When the orthorhombic In1 N3 Sc2 (010) surface (Immm) (t_film = 6.8 Å) is calculated with SevenNet-0 (machine-learned potential), the surface energy per unit area is 0.93 J/m2.

We ran PET-MAD-S 1.6 (machine-learned potential) on the rhombohedral In2 S3 (10-11) surface (R-3c) (t_film = 5.5 Å) and found that its surface energy per unit area is 0.40 J/m2.